DFT results

According to r2SCAN+rVV10 with HSE06 band edges, a film of HfSiO4 (100) on NbO2 (100) has a valence band offset of HfSiO4 with respect to NbO2 of -3.63 eV and a conduction band offset of HfSiO4 with respect to NbO2 of 2.14 eV.
According to r2SCAN+rVV10, a BaO2 (001)/AlInN2 (010) [wurtzite (10-10)] junction, coincidence cell 3 has a separation work of 0.760 J/m^2, a minimum interfacial distance of 2.29 Å and an interface dipole potential step ΔV of -1.08 eV.
According to r2SCAN+rVV10, a Re (10-10)/Li3TaO4 (001) junction has a minimum interfacial distance of 2.06 Å and an interface dipole potential step ΔV of 1.20 eV.
At the r2SCAN+rVV10 with HSE06 band edges level, a Ru (0001) contact on ZnSnAs2 (110) (remark: this method failed a lab check: a barrier's change between two metals on one substrate) shows a Schottky barrier to the conduction band of 0.0188 eV and a Schottky barrier to the valence band of 0.625 eV.